- InGa5As6 in P31m: DFT (PBEsol) G_Hill 38.82 GPa, E_VRH 97.50 GPa, highest zone-center phonon frequency of the computed cell 267.3 cm-1, InAs–GaAs mixing energy (P63mc endmembers as reference) 6.132 meV atom⁻¹, VRH Poisson's ratio 0.256, Vickers hardness predicted by an empirical model 5.862 GPa
- AgIn2BiI6 in R3: PET-MAD-S 1.6 (machine-learned potential) G_Hill 3.09 GPa, E_VRH 8.76 GPa, elastic stiffness c11 23.88 GPa, elastic stiffness c12 18.62 GPa, elastic stiffness c13 13.66 GPa, elastic stiffness c33 18.99 GPa
- LuScTa2O8 in P2: DFT (PBEsol) G_Hill 63.49 GPa, E_VRH 168.4 GPa, highest zone-center phonon frequency of the computed cell 812.4 cm-1, ScTaO4–LuTaO4 mixing energy (P2/c endmembers as reference) 9.893 meV atom⁻¹, VRH Poisson's ratio 0.326, polycrystalline longitudinal sound velocity 5.479 km/s
- Ni5AuPd2 in Cmmm: PET-OMat-S (machine-learned potential) G_Hill 64.10 GPa, E_VRH 171.7 GPa, highest zone-center phonon frequency of the computed cell 259.4 cm-1, Ni3Pd–Au3Pd mixing energy (I4/mmm endmembers as reference) 50.13 meV atom⁻¹, VRH Poisson's ratio 0.340, polycrystalline longitudinal sound velocity 4.833 km/s